{"compound": "Ga(SO4)F", "space_group": "C2/c", "system": "(001)-oriented surface, terminated by a half layer of Ga, with O beneath, from the bulk band edges", "method": "DFT (r2SCAN)", "ionisation energy [eV]": 9.72}
{"compound": "PaZrSe4", "space_group": "C2/m", "method": "r²SCAN+rVV10", "single-layer thickness (outermost atoms, center to center) [Å]": 3.16, "single-layer strain on separation from the parent crystal [%]": 0.0, "bulk interlayer spacing [Å]": 6.22, "min. interlayer contact length [Å]": 3.84}
{"compound": "Sr(O0.25N0.75)2", "space_group": "I4/mmm", "system": "random solid solution", "method": "DFT (r2SCAN)", "ΔE_f [eV/atom]": -0.92}
{"compound": "Ca2Rh5B4", "space_group": "Fmmm", "system": "(111)-oriented surface, Rh-terminated, with Ca beneath", "method": "DFT (r2SCAN)", "E_vac − E_F [eV]": 3.63}
{"compound": "BiSeBr", "space_group": "Pnma", "system": "(001)-oriented surface, Br-terminated, with Bi beneath", "method": "r²SCAN+rVV10", "γ_surf [J/m2]": 0.31}
{"compound": "YAg2GaS4", "space_group": "P1", "system": "Ga on Y's site, site 1a at 0.86 0.08 0.44, in the growth that favours it most", "method": "r²SCAN with HSE06 band edges", "E_form (E_F at midgap) [eV]": 0.53}
{"compound": "Mg2SnGeN4", "space_group": "Pmn21", "system": "Sb_Ge, assuming phase equilibrium with the bulk decomposition products", "method": "r²SCAN with HSE06 band edges", "formation energy in the +1 charge state with the Fermi level at the valence band maximum [eV]": -1.19, "formation energy in the 0 charge state with the Fermi level at the valence band maximum [eV]": 1.51}
{"compound": "CaSc2O4", "space_group": "Cmcm", "system": "V_Sc", "method": "r²SCAN with HSE06 band edges", "remark": "further charges may be stable", "number of unpaired electrons (q = +1)": 0.00, "number of unpaired electrons (q = -2)": 1, "number of unpaired electrons (q = -3)": 0.00}